First-principles data

Formula; Space group; System; Functional; Remark; Result
TiAl; P4/mmm; interstitial O, most stable site, O next to 1 Al and 4 Ti; r2SCAN; run without spin, though r2SCAN would give the crystal moments; "d_min(O-Al) 1.82 Å; d_min(O-Ti) 2.07 Å; shortest distance from O to any Al site of the undistorted host lattice 1.58 Å"
fully strained (unrelaxed in-plane) epitaxial Fe layer on Pt(110); -; 3-layer film; r2SCAN+rVV10; the slab's magnetism may be an artefact; "work function Φ 4.10 eV; d_min between first-ML atoms and substrate Pt 2.61 Å; net atomic charge from Bader analysis, per first-layer atom 0.54 e; unsigned Hirshfeld spin moment per atom in the outermost layer 3.18 μ_B; first moment of the top layer's d-projected DOS relative to EF -1.32 eV"
the reaction Ti(N(CH3)2)2(HCl)NCl* → Ti(N(CH3)2)2NCl* + HCl* on N/Ti-terminated TiN(100); -; -; rev-vdW-DF2; "the barrier may be far too high, as the path may not begin at the reactant's lowest pose; a reactant or product has no intact minimum"; "Ti-Cl separation at the saddle point for the dissociating bond 3.76 Å; imaginary frequency of the transition state (magnitude, rigid slab) 38 cm^-1; net charge on the adsorbate at the saddle point (Bader partitioning) -1.10 e; E_ZPE(TS) − E_ZPE(IS) -0.02 eV"
low quartz (SiO2); -; P(O), lowest formation energy configuration for each q; HSE06; "the spin is unsure; the supercell may bias an open shell's anisotropy; not checked against measurements"; "defect level E(+1/0) − Ev, hydrostatic strain with ΔV/V₀ = -1.5% 2.236 eV; defect level E(+1/0) − Ev, hydrostatic strain with ΔV/V₀ = +1.5% 2.216 eV; (+1/0) charge transition level above the VBM at -2% biaxial strain in the (001) plane 2.281 eV; (+1/0) charge transition level above the VBM at +2% biaxial strain in the (001) plane 2.183 eV; ε(+1/0) − E_VBM for the lowest-energy orientation under [100] uniaxial stress at -1% strain 2.247 eV; ε(+1/0) − E_VBM for the lowest-energy orientation under [100] uniaxial stress at +1% strain 2.218 eV"
hcp-Ru STGB (11-23)[1-100] with H solute; -; A = 0.83 nm² per solute; PBEsol; the same calculation in r2SCAN missed its lab check; solute binding energy at the most stable site relative to an interstitial site in bulk Ru, negative if bound -0.25 eV
8-formula-unit anatase TiO2 cell containing 1 Ca_Ti and 2 F_O; -; most stable configuration found, cell and ions fully relaxed, P-42m symmetry, ideal anatase axes (a ≤ b), single-domain response at fixed strain, T = 0 K; LDA; the same calculation in r2SCAN+rVV10 missed its lab check; "differential permittivity along b averaged over fields from −1 to +1 MV/cm 38.7; ΔPb from 0 to 1 MV/cm (E ∥ b) 3.34 μC/cm²; energy storage density at 1 MV/cm along b 1.67 J/cm³"
Y in place of Zr paired with a vacancy of O at the 180° domain wall on (010) in polar orthorhombic (Pca21) ZrO2; -; with the tetragonal pattern kept and the polar layers in register, charge +1, defect at (0, 0, 0) and (0.25, -0.25, 0.25) of the non-polar parent's cell, 3-fold O site, one defect per 54 Å² of wall; r2SCAN+rVV10; -; "smallest Y bond length, most stable domain-wall configuration 2.15 Å; AIM charge of Y (Bader partitioning) at its optimal site at the domain wall 2.24 e; shortest bond length of Y in the energetically favoured domain 2.12 Å; net atomic charge of Y from Bader analysis, preferred domain 2.22 e"
interstitial O at the coincidence interface of tetragonal MoSi2(110) with β-Si3N4(0001); -; one solute atom per 0.53 nm², matched at 3:1 surface cells, rotated by 29.9°, Si3N4 strained by 3.1% and 2.8%; RPBE; "the same calculation in r2SCAN missed its lab check; an idealized interface, with no sites tried inside the Si3N4; the fracture surfaces are metastable; includes a transfer of charge that parted faces wouldn't have"; ΔW_sep per solute atom (Rice-Wang), solute on the Si3N4 fracture surface, negative for embrittlement 1.83 eV